{"formula": "CuAgN2C2O2", "sg": "P-1", "xc": "vdW-DF", "remark": "doubtful: the cell and its end members may not have kept one structure", "mixing enthalpy with respect to Cmcm AgNCO and Cmcm CuNCO [meV/atom]": -9.739}
{"formula": "Cu3AgN4C4O4", "sg": "P-1", "xc": "rev-vdW-DF2", "remark": "doubtful: the cell and its end members may not have kept one structure", "mixing enthalpy with respect to Cmcm AgNCO and Cmcm CuNCO [meV/atom]": -3.737}